Q: What does r²SCAN on r²SCAN+rVV10 geometries give for the adsorbed product of the step H2 → H* + H* (H2 dissociates at a bond to H) on unpassivated germanium (100) in the p(2×2) tilted-dimer structure (coverage 0.78 per nm²) (remark: the product may have lower forms)?
A: The change in the vacuum energy level from the adsorbate-free to the adsorbate-covered surface is -0.03 eV.

Q: What does r²SCAN on r²SCAN+rVV10 geometries give for intact adsorbed tBuOH on low-cristobalite SiO2 (101) facet terminated by single silanols at 4.9/nm² (coverage 0.61 per nm²)?
A: The change in the vacuum energy level from the adsorbate-free to the adsorbate-covered surface is -0.46 eV.

Task: estimate the r²SCAN on r²SCAN+rVV10 geometries result for the adsorbed product of the step Sn(NMe2)4 → Sn(NMe2)3* + NMe2* on clean (-111)-oriented monoclinic HfO2 surface (coverage 0.76 per nm²) (remark: the product may have lower forms).
Answer: change in the vacuum energy level from the adsorbate-free to the adsorbate-covered surface -0.98 eV

Q: What does r²SCAN on r²SCAN+rVV10 geometries give for intact adsorbed N2H4 on hydroxyl-terminated wurtzite ZnO(0001) with bridging OH at a surface density of 5.6 nm⁻² (coverage 0.92 per nm²) (remark: the slab has an unscreened polarization field; a bond of the surface opens)?
A: The change in the vacuum energy level from the adsorbate-free to the adsorbate-covered surface is 0.28 eV.

Task: estimate the r²SCAN on r²SCAN+rVV10 geometries result for reacted O2 (split into O (on N) and O (on Si)) on amorphous Si3N4 with surface densities of 4.3 F per nm² and 4.3 NH per nm² (coverage 0.86 per nm²) (remark: one small patch, and a learned potential made the glass; the surface is metastable, as it has a lower form; other products may be lower).
Answer: change in the vacuum energy level from the adsorbate-free to the adsorbate-covered surface 0.34 eV

Task: estimate the r²SCAN on r²SCAN+rVV10 geometries result for intact adsorbed acetone on clean anatase TiO2(101) surface (coverage 0.86 per nm²).
Answer: change in the vacuum energy level from the adsorbate-free to the adsorbate-covered surface -1.11 eV